Compound	System	Theory	Remark	Result
w-AlN with 6.25% Hf and 2.08% compensating vacancies on the cation sublattice	(0001) film at -2% biaxial strain, one quasi-random Al44Hf3N48 cell, uniform polarization reversal through the layered hexagonal structure	LDA	not checked against measurements	ferroelectric switching energy barrier 474.6 meV per formula unit; total energy change on polarization reversal with the dopant configuration frozen 3.2 meV per formula unit; spontaneous polarisation along c, taken as half the switched charge 139.5 μC cm⁻²
Br/Si(100)-(2×1) (two Br per dimer, one on each atom)	one impact of a neutral 50 eV Ar atom, incident along the normal, aimed at a point 0.1 Å from the highest Si atom, on a line that passes 0.77 Å from Br 2.1 Å above the top and 0.10 Å from Si at the top, slab at 0 K	r2SCAN molecular dynamics	not checked against measurements; one trajectory, not a mean	kinetic energy of the scattered Ar 3.69 eV; fraction of incident energy retained by the reflected Ar 7.4 %; exit angle of the scattered Ar from the surface normal 17 degrees; angle between the incident and final velocities of the scattered Ar 163 degrees; kinetic energy of the SiBr ejected from the front 2.89 eV; exit angle of the SiBr ejected from the front (from the normal) 39 degrees